We ran DFT (r2SCAN) on orthorhombic MgSiAsP (I212121, No. 24) and found that its lattice thermal conductivity along the a axis at 300 K from the Boltzmann transport equation with r2SCAN is 17.44 W m-1 K-1, its κ_lat,b (300 K, BTE, r2SCAN) is 19.11 W m-1 K-1, its c-axis κ_lat at 300 K from first-principles Boltzmann transport (r²SCAN) is 16.45 W m-1 K-1, its κ-weighted median phonon MFP (r2SCAN, BTE, 300 K) is 200.2 nm, its Tr(κL)/3 of the isotopically pure material at 300 K (BTE, r2SCAN functional) is 17.92 W m-1 K-1 and its four-phonon scattering fraction for heat-carrying modes at 300 K from the Boltzmann transport equation with r2SCAN is 7.1 %.

When Ag2CrO2 (P-3m1) is calculated with DFT (r2SCAN) (remark: without scattering by electrons or spins; metallic, and in good metals electrons carry most of the heat; the lattice part leaves out scattering by electrons, so may be too high), the lattice thermal conductivity along the a axis at 300 K from the Boltzmann transport equation with r2SCAN is 18.74 W m-1 K-1, the κ_lat,b (300 K, BTE, r2SCAN) is 18.74 W m-1 K-1, the c-axis κ_lat at 300 K from first-principles Boltzmann transport (r²SCAN) is 3.80 W m-1 K-1, the Tr(κL)/3 of the isotopically pure material at 300 K (BTE, r2SCAN functional) is 13.91 W m-1 K-1 and the LTC in the direction of easiest heat flow at 300 K from the phonon Boltzmann equation at the r2SCAN level is 18.74 W m-1 K-1.